compound  case  functional  remark  formation energy with μ_Ba = E(bulk Ba) [eV]  solution energy with a gas-phase Ba atom as reference [eV]
interstitial Ba in a-SiCN:H with 39 at.% H  charge +2, Fermi level at mid-gap, mean over cells' lowest sites  r2SCAN+rVV10 on r2SCAN geometries  not checked against measurements; the glass is a bond-switching model; the glass settled further in some cells  -0.62  -2.81